{"compound": "amorphous InGaZnO4", "system": "Zn atom (bonded to 4 O; 3.48 Å from the defect) at an O vacancy (charge +2; the missing O was bonded to 1 Ga and 2 Zn; nearest metals Zn at 2.3 Å, Zn at 3.0 Å, Ga at 3.4 Å, Zn at 3.5 Å and Ga at 3.6 Å)", "method": "LAK on r2SCAN geometries", "remark": "such values missed their lab check; a learned potential made the glass; includes a lasting rearrangement of the glass", "QCC C_Q for Zn-67 [MHz]": 23.2}